Simulation summary

According to TASK on r2SCAN geometries, gallium-doped P6₃mc ZnO with 1.39% substitution on the zinc sublattice (5.9×10²⁰ dopant atoms/cm³) (periodic array of neutral dopants, at the undoped r2SCAN lattice, no spin-orbit coupling) (remark: not checked against measurements) has a shift on doping of the lowest level into which the valence band edge splits of -0.274 eV, a spectral weight of the lowest level into which the valence band edge splits of 11 %, a shift on doping of the second-lowest level into which the valence band edge splits of 0.010 eV and a spectral weight of the second-lowest level into which the valence band edge splits of 86 %.
According to hybrid DFT (HSE06), Zn on a lattice site (Zn_{Si}) in c-Si (net spin 1 μB at charge -1 and 0 μB at charge -2) (remark: this level is far from its measurements; such energies were too low in their lab check) has a vertical emission energy if radiative (electron capture at charge -1) of 0.33 eV, a vertical photoionization energy (electron release from charge -2) of 0.62 eV, a vertical emission energy if radiative (hole capture at charge -2) of 0.52 eV and a vertical photoionization energy (hole release from charge -1) of 0.81 eV.
According to binary-encounter-Bethe (BEB) theory on Hartree-Fock orbitals with an ωB97M-V threshold, gaseous SbH2(NCO) (name: dihydrido(isocyanato)antimony) (remark: not checked against measurements) has an electron-impact ionization rate coefficient (Maxwellian electrons, kT = 2 eV) of 2.3e-16 m³/s, an electron-impact ionization rate coefficient (Maxwellian electrons, kT = 3 eV) of 1.8e-15 m³/s, an electron-impact ionization rate coefficient (Maxwellian electrons, kT = 5 eV) of 1.2e-14 m³/s and an electron-impact ionization rate coefficient (Maxwellian electrons, kT = 10 eV) of 6.1e-14 m³/s.
At the r2SCAN+rVV10 level, the reaction Hf(NMe2)4 → Hf(NMe2)3* + NMe2* (Hf(NMe2)4 = tetrakis(dimethylamido)hafnium) at a full inhibitor layer of pyridine (bound by pyridine → C5H4N* + H*; 3.8 per nm²), less one molecule per cell, on bare TiSi2(001) in the C54 phase (1.57 nm² cell) (remark: not checked against measurements; the inhibitors move aside, over an unknown barrier; the slab has a lower form) shows a reaction energy (from the separated reactants to the adsorbed products) of 0.78 eV.
At the HISS + one-dimensional multiphonon theory with HSE06 coupling level, a vacancy on the N sublattice (V_{N}) in wurtzite GaN (net spin 1 μB at charge +2 and 0 μB at charge +1) (remark: one charge is never the lowest (negative U); depends on where the coupling is taken; such values missed their lab check badly, and real capture can be far faster) shows a direct multiphonon capture cross-section at 300 K (hole capture at charge +1) of 5.3e-19 cm².
According to rev-vdW-DF2, the band of the bend of OH bonded to Ga (6 modes per cell) on saturated GaAs(110) with one Ga–OH bond per topmost Ga and one As–H bond per topmost As (1.4 nm² cell) (remark: not checked against measurements) has an infrared intensity (per cell, field normal to the surface) of 91 km/mol.
At the HISS + transition-state theory with r2SCAN prefactors level, interstitial H in amorphous In-Ga-Zn oxide (In:Ga:Zn = 2:2:1) (168-atom sample no. 5) (remark: a learned potential made the glass; the activation energy is too high, to judge by measurements) shows a log10 of the defect's diffusivity in cm²/s (charge +1, at 100 °C) of -20.5, a log10 of the defect's diffusivity in cm²/s (charge +1, at 200 °C) of -16.4, a log10 of the defect's diffusivity in cm²/s (charge +1, at 300 °C) of -13.6 and a log10 of the defect's diffusivity in cm²/s (charge +1, at 400 °C) of -11.7.
At the ωB97X-D3(BJ) level, gaseous AsI⁻ (doublet, anion of: arsenic monoiodide) shows a Hirshfeld charge on the As atom of -0.61 e, a Hirshfeld charge on the I atom of -0.39 e, a Hirshfeld spin population on the As atom of 0.91 and a Hirshfeld spin population on the I atom of 0.09.